Calculated properties

r2SCAN+D4 gives a SrAg<sub>3</sub>Ga<sub>2</sub>(110) slab (C2/m, No. 12) (film 4.1 angstroms in thickness) an electron work function of 3.63 eV.

OFR2 gives TiVInC (P6<sub>3</sub>mc, No. 186) a DOS within ~0.2 eV of E<sub>F</sub> of 0.614 states/eV per atom.

r²SCAN predicts that a chromium-on-nickel substitution (Cr<sub>Ni</sub>) (6-fold site) in MnNi<sub>5</sub>Se<sub>8</sub> (I-4m2, No. 119) (1 in every 10 substituted) (remark: doubtful) has a DOS within ~0.4 eV of E<sub>F</sub> of 0.470 states/eV per atom, a spin polarization near the Fermi level of -41.46 %, a net spin magnetic moment per cell of 8.007 μ_B and a largest local spin magnetic moment μ<sub>spin</sub> of 3.944 μ_B.

WC predicts that a sheet of TiBi (P4/nmm) (2 layers) has a DOS within ~0.2 eV of E<sub>F</sub> of 0.800 states/eV per atom.

HSE predicts that LiMgFeO<sub>3</sub> (C2, No. 5) has a calculated maximum gap around the Fermi energy of 3.517 eV, a calculated gap between the highest occupied and lowest unoccupied levels of 3.517 eV and a largest local spin magnetic moment μ<sub>spin</sub> of 4.141 μ_B.

r²SCAN predicts that a SrPt<sub>2</sub>CuSi<sub>2</sub>(10-10) slab (P-3m1, No. 164) (film 14.4 angstroms in thickness) has a DOS within ~0.2 eV of E<sub>F</sub> of 0.430 states/eV per atom.

DFT-LDA gives a nitrogen-on-oxygen substitution (N<sub>O</sub>) in Ca<sub>4</sub>OCl<sub>6</sub> (P6<sub>3</sub>mc, No. 186) (1 in every 4 substituted) a calculated maximum gap around the Fermi energy of 3.947 eV and a calculated gap between the highest occupied and lowest unoccupied levels of 0.000 eV.

PET-OMAD-S+D3(BJ) (machine-learned potential) predicts that an atomically thin sheet of SbAsTe<sub>3</sub> (Pnma, No. 62) (2-layer-thick film) has a cleavage energy E<sub>cl</sub> of 0.85 J m-2.

r2SCAN+SOC gives a Rh<sub>6</sub>Zn<sub>5</sub>B(001) slab (Immm, No. 71) (film 6.1 angstroms in thickness) an electron work function of 4.77 eV.

GGA-PBEsol gives Mg<sub>13</sub>Mn (C2/m, No. 12) (remark: not the ground state) an atomic volume of 21.7 Å3/atom.

GGA-PBEsol gives SrCaYO<sub>3</sub> (C2/m, No. 12) an atomic volume of 14.5 Å3/atom.

HSE predicts that a mercury-on-boron substitution (Hg<sub>B</sub>) in zinc-blende BAs (1 in every 16 substituted) (remark: doubtful: it includes the strain energy of another functional's geometry) has an energy of substitution of 4.01 eV.